r2SCAN shifted to the HSE06 gap gives CuCdF<sub>5</sub> (space group P-1, #2) a direct optical absorption onset E<sub>onset</sub> at 1 μm⁻¹ of 3.12 eV, a theoretical optical absorption onset relative to E<sub>g</sub> of 0.07 eV, a direct optical absorption onset E<sub>onset</sub> at 10 μm⁻¹ of 3.88 eV, a direct absorption coefficient at 589 nm of 0.00 per μm and a theoretical maximum power conversion efficiency of a 0.5 μm thick solar cell from direct absorption of 3.2 %. r2SCAN shifted to the HSE06 gap gives YBe3As3 (space group R-3) a n(E ⊥ c) at 589 nm of 4.09 and a n (E ∥ c, λ = 589 nm) of 4.83. r2SCAN predicts that Zr<sub>4</sub>PtC<sub>2</sub> (space group Cmcm, #63) (remark: metallic, and in good metals electrons carry most of the heat) has a bulk-to-shear modulus ratio of 1.81, a P-wave velocity V<sub>P</sub> of 6.09 km/s, a speed of sound (transverse waves) of 3.43 km/s, a Debye velocity of 3.82 km/s, a Θ<sub>D</sub> of 447 K and a lower limit of lattice thermal conductivity of 1.1 W/(m·K). r2SCAN gives MnU2N3 (space group Immm) a reflectance (λ = 450 nm) of 35 %, a reflectance (λ = 550 nm) of 38 %, a reflectance (λ = 633 nm) of 37 % and a reflectance (λ = 650 nm) of 37 %. r2SCAN predicts that SrCuAl (space group C2/m) has a width of the hyperbolic region of 0.00 eV and an average interband contribution to Im(ε) in the 800–2500 nm range of 33. r2SCAN predicts that PuPd<sub>5</sub>Al<sub>2</sub> (space group I4/mmm, #139) has a Pu 6d projected DOS at the Fermi level (states/eV per Pu atom) of 0.24, a Pu 5f projected DOS at the Fermi level (states/eV per Pu atom) of 0.33, a Pd 4d projected DOS at the Fermi level (states/eV per Pd atom) of 0.14 and an Al 3p projected DOS at the Fermi level (states/eV per Al atom) of 0.26. r2SCAN gives Ir<sub>2</sub>Al<sub>2</sub>Si (space group P-3m1, #164) a density of states at the Fermi energy of 0.35 per eV per atom. r2SCAN predicts that Pd<sub>4</sub>GaBi<sub>5</sub> (space group C2/m, #12) has an abs. cross section per particle volume (small sphere in water, 400–700 nm) of 15 μm²/μm³ and an abs. cross section per particle volume (small sphere in water, 700–1350 nm) of 4.6 μm²/μm³.